Calculated properties

According to ωB97M-V/SMD//B3LYP-D4, the intermediate in the aqueous oxidation of the Si-H bond of Si(OH)3-H by H2SO5 (3 further explicit waters, etchant at 1 mol/L, its parts already together, multistep oxidation; at this point: adduct) has a Wiberg bond order (WBO) of the silicon–hydrogen bond to the leaving group of 0.80, an IAO partial charge of the central Si of 1.64 e and a q_IAO(leaving H) of -0.23 e.